DFT results

gas-phase dissociation SnEtCl⁻ → SnEt + Cl⁻ by ωB97M-V//ωB97X-D3(BJ) (remark: not checked against measurements) => ΔE_diss(0 K) 1.64 eV
gaseous Cu(nacnac), nacnac: N,N'-dimethyl-2,4-pentanediiminato by PBE0-D3(BJ) => central-atom-to-ligand Cu-N distance 1.844 angstrom, IAO charge on the central Cu 0.63 e, net atomic charge of the central copper atom by Bader partitioning 0.57 e
the gas-phase reaction V(NEt2)4 → VH(NEt2)3 + EtN=CHMe by ωB97M-V//PBE0-D3(BJ) (remark: not checked against measurements) => Δ‡H at 298 K (one step) 196.0 kJ mol⁻¹, single-step Gibbs free energy barrier at 298 K and 1 bar 201 kJ mol⁻¹, single-step Gibbs free energy barrier at 500 K and 1 bar 203 kJ mol⁻¹, single-step Gibbs free energy barrier at 700 K and 1 bar 204 kJ mol⁻¹
platinum silicide (space group Pnma, no. 62), free-standing 0.76 nm diameter [001] nanowire, 18 atoms per unit cell, composition Pt9Si9 by RPBE on rescaled r2SCAN geometries (remark: not checked against measurements; partly reconstructed from the ideal cut) => energy per atom relative to the bulk crystal at 0 K 0.663 eV atom⁻¹, effective surface energy γ_eff at 0 K (excess energy per nominal area) 1.31 J m-2
layer of O adatoms on the Si-terminated (110) surface of Mo3Si, simulation cell of 1.35 nm² in the surface plane by RPBE//rev-vdW-DF2 (remark: not checked against measurements; lies above a mixture of thinner and denser layers in rev-vdW-DF2) => average formation energy per adsorbate at a coverage of 3.0 nm⁻², relative to gas-phase O2 -2.73 eV, average formation energy per adsorbate at a coverage of 5.9 nm⁻², relative to gas-phase O2 -2.74 eV, average formation energy per adsorbate at a coverage of 8.9 nm⁻², relative to gas-phase O2 -2.73 eV
8-formula-unit anatase TiO2 cell containing 1 substitutional Be_Ti and 2 interstitial H_i, most stable configuration found, fully relaxed cell, P1 symmetry by r2SCAN+rVV10 (remark: not checked against measurements) => effective number of neighbours coordinating beryllium 3.7, maximum Be displacement from the ideal position 0.70 angstrom, maximum O displacement from the ideal position 0.50 angstrom, average distance from H to its bonded neighbors 0.980 angstrom, d_min of H bonds 0.979 angstrom, effective number of neighbours coordinating hydrogen 1
iridium (space group Fm-3m, no. 225), free-standing 1.16 nm thick (100) film, 6-atomic-layer slab, ordered O adsorption on the top side at a coverage of 6.7 × 10¹⁴ atoms/cm², conduction along [011] at 300 K by PBEsol + non-self-consistent spin-orbit coupling on rescaled r2SCAN geometries (remark: not checked against measurements) => width-normalised ballistic conductance for a chemical potential shift of -0.2 eV 17.3 G₀/nm, width-normalised ballistic conductance for a chemical potential shift of -0.1 eV 16.9 G₀/nm, width-normalised ballistic conductance for a chemical potential shift of +0.1 eV 16.3 G₀/nm, width-normalised ballistic conductance for a chemical potential shift of +0.2 eV 17.3 G₀/nm
Cl substituting for Cu at the coincidence interface of Al-terminated θ-CuAl2(001) with O-terminated α-quartz SiO2(0001), lowest-energy site, one solute atom per 1.08 nm², 3:5 surface unit cell match, twist angle 15°, SiO2 strain 3.5% and -0.4% by DFT-r2SCAN (remark: an idealized interface, with no sites tried inside the SiO2; the partner has distorted; a lower structure may exist) => smallest Cl-Al spacing around the Cl solute 2.27 angstrom, smallest Cl-O spacing around the Cl solute 2.82 angstrom, Q_Bader(Cl solute) -0.94 e, V_Vor(Cl solute) 20.6 Å^3